DFT results

[HSE06] SrGa2Se4 [P4/nbm]: computed min. direct gap = 2.80 eV
[r2SCAN] KBiO2 [Cm]: magnetic moment = 0.00 μB per atom
[Boltzmann equation in PET-MAD, on a structure that the potential relaxed and DFT didn't] M-YNbO4, temperature: 300: mean lattice thermal conductivity κ_L at room temperature (BTE, machine learning potential) = 4.74 W/m-K, phonon thermal conductivity in the direction of highest conductivity at room temperature from Boltzmann transport calculations with an ML potential = 5.30 W/m-K, phonon thermal conductivity κ_ph in the direction where it is lowest, from the Boltzmann equation with an ML potential at room temperature = 3.76 W/m-K, MLIP-based Boltzmann-transport lattice thermal conductivity anisotropy (highest/lowest direction) at room temperature = 1.41, mean phonon thermal conductivity κ_ph at room temperature for isotopically pure material (Boltzmann transport, machine-learned force field) = 4.75 W/m-K, phonon ⟨Γ/ω⟩ at room temperature (MLIP, BTE) = 2.5 %
[r2SCAN+rVV10] SrI2 [Pbcn], temperature: 300: largest principal value of the r2SCAN BTE lattice thermal conductivity tensor at room temperature = 0.41 W/m-K, lattice thermal conductivity along the least conductive direction at room temperature (BTE, r2SCAN) = 0.39 W/m-K, κ_L,max/κ_L,min at room temperature (r2SCAN, BTE) = 1.04, κ_L (avg., isotopically pure, 300 K, r2SCAN-BTE) = 0.40 W/m-K, mean fractional phonon linewidth ⟨Γ/ω⟩ at room temperature from vdW-corrected r²SCAN = 6.2 %, off-diagonal share of the phonon thermal conductivity at room temperature (r2SCAN including dispersion interactions) = 32 %